DFT results

Task: estimate the DFT-HSE06 result for CdTiN2 in Pna21.
Answer: volume 13.9 Å^3/atom

Q: What does PET-OMat-S (machine-learned potential) give for Sn2AlCu7Pd2 in Imm2?
A: The volume is 14.3 Å^3/atom.

Task: estimate the DFT-r2SCAN result for Bi2AsSe in R-3m.
Answer: volume 27.6 Å^3/atom

Task: estimate the PET-MAD-S 1.6 (machine-learned potential) result for Zr2BTe in P63/mmc.
Answer: volume 19.3 Å^3/atom

Task: estimate the DFT-PBEsol result for MoTaNb2 in Fm-3m.
Answer: volume 16.8 Å^3/atom

Task: estimate the DFT-PBEsol result for Ga2In2Ti2Ca in Imm2.
Answer: volume 19.4 Å^3/atom

Task: estimate the DFT-r2SCAN result for BiBaLi in P4/nmm.
Answer: volume 32.7 Å^3/atom

Q: What does DFT-PBEsol give for ordered USi0.5Ge0.5O4 in I-4?
A: The volume is 11.6 Å^3/atom.

Q: What does DFT-r2SCAN give for CoIrNiW in Ama2 (remark: doubtful)?
A: The volume is 12.8 Å^3/atom.

Q: What does MACE-MPA-0 (machine-learned potential) give for InAlBa3O6 in Cmcm?
A: The volume is 16.5 Å^3/atom.

Task: estimate the DFT-PBEsol result for AgRhMg6 in I4/mmm.
Answer: volume 19.0 Å^3/atom

Q: What does DFT-r2SCAN give for ordered In0.25Ga0.75As in Amm2?
A: The volume is 25.5 Å^3/atom.